Calculated properties

At the one-shot HSE06 on r2SCAN+rVV10 orbitals and geometries level, a free-standing (-111) film of 6 cation layers cut from monoclinic (P21/c) ZrO2 (bare, doped with 1 Si for Zr per 44 Å² cell, dopants in the outermost cation layer) (remark: not checked against measurements) shows an energy of solution of silicon from α-cristobalite, releasing monoclinic ZrO2 of 0.980 eV per Si. At the rev-vdW-DF2 level, Ru(EtCp) adsorbed on Ru(10-15) shows a d_min(Ru_ads-Ru_surf) of 2.49 Å, a minimum adsorbate–surface C–Ru distance of 2.20 Å, a maximum C–C bond distance in the adsorbate of 1.53 Å and a Ru-C bond length of the adsorbed species of 2.11 Å.